Within rev-vdW-DF2, CH2CHN adsorbed on the Al/Ni termination of NiAl(110) is found to have a d_C–N of the adsorbed species of 1.34 Å.

SiBr3N(CH3)2 adsorbed on Si-terminated hexagonal MoSi2(10-11) was studied in rev-vdW-DF2, where its d_C–N of the adsorbed species equals 1.47 Å, its d_N–Si of the adsorbed species equals 1.72 Å and its max. Si-Br bond length (adsorbate) equals 2.23 Å.